Computed values

| compound | space group | functional | result |
|---|---|---|---|
| ScZr2Ni2 | C2/m | r2SCAN meta-GGA | average atomic basin volume of scandium from Bader analysis 13.4 Å3; average atomic basin volume of zirconium from Bader analysis 17.9 Å3; average atomic basin volume of nickel from Bader analysis 20.1 Å3 |
| Rb4ScNp3S8 | #166 | r2SCAN+rVV10 | average atomic basin volume of rubidium from Bader analysis 27.4 Å3; average atomic basin volume of scandium from Bader analysis 10.9 Å3; average atomic basin volume of neptunium from Bader analysis 21.2 Å3; average atomic basin volume of sulfur from Bader analysis 31.9 Å3 |
| Sc3PdGaAl2Ge2 | #38 | r2SCAN meta-GGA | average atomic basin volume of scandium from Bader analysis 11.7 Å3; average atomic basin volume of palladium from Bader analysis 28.0 Å3; average atomic basin volume of gallium from Bader analysis 18.1 Å3; average atomic basin volume of aluminum from Bader analysis 9.9 Å3; average atomic basin volume of germanium from Bader analysis 28.0 Å3 |
| LaNi4Zn | #216 | r2SCAN meta-GGA | average atomic basin volume of lanthanum from Bader analysis 18.3 Å3; average atomic basin volume of nickel from Bader analysis 13.3 Å3; average atomic basin volume of zinc from Bader analysis 14.4 Å3 |
| CsBiCd2Br8 | C2/m | r2SCAN+rVV10 | average atomic basin volume of cesium from Bader analysis 40.6 Å3; average atomic basin volume of bismuth from Bader analysis 21.9 Å3; average atomic basin volume of cadmium from Bader analysis 21.1 Å3; average atomic basin volume of bromine from Bader analysis 39.0 Å3 |
| In3Se4 | #166 | r2SCAN+rVV10 | average atomic basin volume of indium from Bader analysis 18.3 Å3; average atomic basin volume of selenium from Bader analysis 30.3 Å3 |
| YbPb3 | #221 | r2SCAN meta-GGA | average atomic basin volume of ytterbium from Bader analysis 18.9 Å3; average atomic basin volume of lead from Bader analysis 32.1 Å3 |
| Ag3NbS4 | #31 | r2SCAN meta-GGA | average atomic basin volume of silver from Bader analysis 21.8 Å3; average atomic basin volume of niobium from Bader analysis 14.8 Å3; average atomic basin volume of sulfur from Bader analysis 26.8 Å3 |
| CrCo5Al6 | #65 | r2SCAN meta-GGA | average atomic basin volume of chromium from Bader analysis 14.5 Å3; average atomic basin volume of cobalt from Bader analysis 18.6 Å3; average atomic basin volume of aluminum from Bader analysis 5.8 Å3 |
| Fe2TiTe3 | #11 | r2SCAN+rVV10 | average atomic basin volume of iron from Bader analysis 13.9 Å3; average atomic basin volume of titanium from Bader analysis 11.1 Å3; average atomic basin volume of tellurium from Bader analysis 35.8 Å3 |
| PdIn2 | #225 | r2SCAN meta-GGA | average atomic basin volume of palladium from Bader analysis 22.1 Å3; average atomic basin volume of indium from Bader analysis 21.6 Å3 |
| Ba2Pd6GeSb | #12 | r2SCAN meta-GGA | average atomic basin volume of barium from Bader analysis 26.9 Å3; average atomic basin volume of palladium from Bader analysis 22.2 Å3; average atomic basin volume of germanium from Bader analysis 17.3 Å3; average atomic basin volume of antimony from Bader analysis 25.8 Å3 |